First-principles data

With HSE06 on r²SCAN geometries, we obtain for a Ga atom (bonded to 4 O; 3.90 Å from the defect) at interstitial H (charge -1; as a hydroxyl; nearest metals Zn at 2.3 Å, Ga at 2.5 Å, In at 2.7 Å, In at 3.0 Å and Ga at 3.1 Å) in amorphous In-Ga-Zn oxide (In:Ga:Zn = 2:3:1) (remark: such values missed their lab check; a learned potential made the glass; it may ionize in a larger cell; metals trap two of the electrons, and in HSE06 such forms are almost never as stable as charge +1; includes a lasting rearrangement of the glass) a quadrupole coupling C_Q of ⁷¹Ga of -13.7 MHz.

With HSE06 on r²SCAN geometries, we obtain for a Ga atom (bonded to 4 O; 3.91 Å from the defect) at interstitial H (charge -1; as a hydroxyl; nearest metals Ga at 2.4 Å, Ga at 2.5 Å, Ga at 2.5 Å, Ga at 2.7 Å and Ga at 2.8 Å) in amorphous In-Ga oxide (In:Ga = 1:5) (remark: such values missed their lab check; a learned potential made the glass; metals trap two of the electrons, and in HSE06 such forms are almost never as stable as charge +1) a quadrupole coupling C_Q of ⁷¹Ga of 28.1 MHz.